Calculated properties

[hybrid DFT (HSE06)] ZrO₂/SiO₂/Si(001), Zr atom (bonded to 8 O at 2.09 to 2.48 Å; 2.2 Å into the amorphous ZrO2 from the SiO2/ZrO2 interface nearest the channel's upper face) in a stack (remark: one small model of the interface): ground-state IAO charge of Zr = 1.58 e
[CCSD(T)//ωB97X-D3(BJ)] gas-phase dissociation HfF(NMe2) → Hf(NMe2) + F (remark: not checked against measurements): dissociation energy at 0 K = 6.91 eV
[DFT (r2SCAN)] monoclinic gallium sesquioxide, interstitial H adjacent to a S-on-O substitution, defect charge +1, O site with CN = 3, host d(O–Ga) = 1.84–1.94 Å (remark: such values missed their lab check, which had only other elements): initial-state shift in Ga 2p core-electron binding energy (ΔCEBE) from its perfect-crystal value, for a single atom 2.3 Å from the defect center = 0.71 eV, initial-state Ga 2p core-level binding-energy shift relative to the perfect crystal (single atom 2.5 Å from the defect center, lower value of the 2 inequivalent sites at that distance) = 0.54 eV, Ga 2p BE shift vs. defect-free bulk in the initial-state approximation (single atom 2.5 Å from the defect centre, higher-valued of 2 environments at this distance) = 0.80 eV, initial-state shift in Ga 2p core-electron binding energy (ΔCEBE) from its perfect-crystal value, for a single atom 2.8 Å from the defect center = 0.73 eV, initial-state shift in Ga 2p core-electron binding energy (ΔCEBE) from its perfect-crystal value, for a single atom 3.0 Å from the defect center = 0.42 eV, initial-state shift in Ga 2p core-electron binding energy (ΔCEBE) from its perfect-crystal value, for a single atom 3.3 Å from the defect center = 0.53 eV
[r2SCAN+rVV10] SiO₂(101) surface (α-cristobalite) bearing 4.9 OH/nm² as single silanols, reaction O-SiMe2(NMe2)* + OH → O-SiMe(NMe2)(CH2)* + H2O (hydrogen abstraction by a radical; following O-H* + SiMe2(NMe2)2 → O-SiMe2(NMe2)* + HNMe2; the grafted Si is bonded to one O of the surface), 1.63 nm² surface cell (remark: not checked against measurements): overall reaction energy, from separated reactants to separated products = -0.75 eV, reaction energy from separated reactants to adsorbed products, before desorption = -0.92 eV, desorption energy of the volatile product = 0.17 eV
[DFT (r2SCAN)] amorphous oxide with a metal composition of In:Ga:Zn = 4:2:3, O atom (bonded to 1 In, 1 Ga and 1 Zn; 2.97 Å from the defect) at interstitial H (charge -1; as H on metal; nearest metals In at 1.9 Å, In at 2.1 Å, In at 3.0 Å, Zn at 3.3 Å and Ga at 3.6 Å) (remark: such values missed their lab check; a learned potential made the glass; usually not the lowest form at this charge; the sign means little, as η is near 1): C_Q (e²qQ/h) of ¹⁷O = 4.64 MHz, asymmetry parameter of the nuclear quadrupole interaction = 0.94
[RPBE//rev-vdW-DF2] reaction Rh(Me-amd)(CO)2* → Rh(CO)2* + Me-amd* on Si-terminated MnP-type RhSi(011) (axes b < a < c), Me-amd: N,N'-dimethylacetamidinate (remark: no saddle, as the path falls straight to the products): forward barrier on the proposed reaction coordinate, measured from the adsorbed reactant = 0.10 eV, energy of the highest point on the proposed path relative to the gas-phase reactant = -1.53 eV
[RPBE//r2SCAN+rVV10] otherwise clean Ge(001)-2×1 at ε∥ = −1.5%, reaction BH2* → BH* + H* (decomposition of an adsorbed fragment; the group's H moves to a surface Ge atom that is three or more bonds from its site, and its B atom bonds to a surface Ge atom that is two bonds from its site) at the two atoms of one dimer (Ge-BH2 and Ge-H), 2.48 nm² surface cell (remark: not checked against measurements; a state with two lone dangling bonds may have a lower, spin-polarized form; the surface rearranged as it relaxed): net energy change on reaction, ΔE = 0.84 eV
[ωB97M-V//ωB97X-D3(BJ)] gas-phase dissociative electron attachment e⁻ + BF3(OMe2) → BF2(OMe2) + F⁻ (remark: not checked against measurements): 0 K thermochemical limit for the reaction = 4.15 eV
[r2SCAN on HSE06 geometries] indium gallium zinc oxide (space group #10), Zn-on-Ga antisite defect, Ga and Zn ordered in rows, charge +1, spin 1, about Cs symmetry, nucleus: In with 6 O at 2.16 to 2.23 Å, 4.68 Å from the atom with the most spin (remark: a mean over unlike nuclei or directions; the isotropic part lacks core polarization): indium-115 isotropic HFC constant = -36.2 MHz, b(¹¹⁵In) (A∥ = a + 2b) = 0.28 MHz
[rev-vdW-DF2] reaction TiBr4* + H* → TiBr3* + HBr* on Si/Ti-terminated C54-TiSi2(131) (axes a < b < c) (remark: this method puts whole depositions too far uphill): ΔE_rxn (species adsorbed separately) = 1.26 eV
[DFT (r2SCAN)] amorphous In-Ga oxide (In:Ga = 1:5), O atom (bonded to 3 Ga at 1.84 to 1.97 Å), defect-free, quenched sample 2 (remark: such values missed their lab check; a learned potential made the glass): C_Q (e²qQ/h) of ¹⁷O = 5.10 MHz, asymmetry parameter of the nuclear quadrupole interaction = 0.53
[DFT (LDA)] Hf₀.₅Zr₀.₅O₂ with the monoclinic P21/c structure, Sm acceptors on 18.8% of the cation sublattice, O-site vacancies (4.69%) providing charge compensation, unstressed, disorder represented by a single Hf₁₃Zr₁₃Sm₆O₆₁ quasirandom cell (remark: not checked against measurements): tr(ε_∞)/3 = 4.96
[HSE06 on r2SCAN+rVV10 geometries] Yb-doped polar orthorhombic Hf₀.₅Zr₀.₅O₂ (Pca2₁) with Yb on 12.5% of cation sites and charge-compensating vacancies on 3.12% of O sites, zero stress, single Hf₁₄Zr₁₄Yb₄O₆₂ SQS, homogeneous polarization switching via Pbcm, O ions crossing the cation planes (remark: not checked against measurements): switching barrier E_b = 192.7 meV per formula unit
[DFT (r2SCAN)] (321) twin boundary in rutile TiO2 (remark: not checked against measurements; may depend on the cell's size; a lower structure may exist; the boundary is a wide layer): separation energy per unit area with respect to the crystal's relaxed free surfaces = 1.25 J m-2
[binary-encounter-Bethe (BEB) theory on Hartree-Fock orbitals with an ωB97M-V threshold] gaseous SnCl2(thf), name: dichloro(tetrahydrofuran)tin (remark: not checked against measurements): total electron ionization (EI) cross-section maximum = 21.0 Å², electron ionization (EI) cross-section peak energy = 72 eV
[ωB97X-D3(BJ)] gas-phase oxidative addition of H₂O to MoCl₄ to form MoH(OH)Cl₄: ΔS_r(T = 298 K, P = 1 bar) = -161.0 J/(mol K), zero-point energy correction to the reaction enthalpy = 6.5 kJ mol⁻¹